Simulation summary

When a shorted Hf0.5Zr0.5O2-based FeCAP (Pca21 phase, (001) orientation) with CoSi2(001) electrodes terminated by cobalt (8-cation-layer single-domain film, chemically ordered alloy, fluorite-type CoSi2 electrodes strained to match it, atomically abrupt interfaces, cubic fluorite as the polarization reference) is calculated with self-consistent HSE06 on r2SCAN+rVV10 geometries (remark: not checked against measurements; the electrode is strained by up to 5.1%; a hybrid is unreliable in the metal), the electric field in the film perpendicular to the interfaces (positive in the polarisation direction) is 7.6 MV/cm.
When the short-circuited Ru(0001)/Pca2_1-Hf0.5Zr0.5O2(111)/Ru(0001) heterostructure (6 cation planes thick, ordered alloy, hcp Ru strained to fit the film, abrupt single-domain model, polarization counted from cubic fluorite, with 1 O removed for each outermost cation at its top interface, polarized toward the top interface) is calculated with PBEsol on r2SCAN+rVV10 geometries (remark: not checked against measurements), the electric field in the film perpendicular to the interfaces (positive in the polarisation direction) is -1.6 MV/cm.
We ran PBEsol on r2SCAN+rVV10 geometries on a shorted capacitor of tetragonal (P4mm) PbZr0.5Ti0.5O3 (001) between Pt(001) electrodes (17 cation planes thick, ending in PbO, ordered alloy, fcc Pt strained to fit the film, abrupt single-domain model) (remark: not checked against measurements) and found that its electric field in the film perpendicular to the interfaces (positive in the polarisation direction) is -1.3 MV/cm.
When the Pd(111)/Pca2_1-Hf0.5Zr0.5O2(111)/Pd(111) junction in short circuit (idealized single-domain stack with sharp interfaces, ordered alloy film of 6 cation planes, its in-plane lattice imposed on cubic close-packed Pd, polarization taken as the change from cubic fluorite) is calculated with RPBE on r2SCAN+rVV10 geometries (remark: not checked against measurements), the electric field in the film perpendicular to the interfaces (positive in the polarisation direction) is -1.1 MV/cm.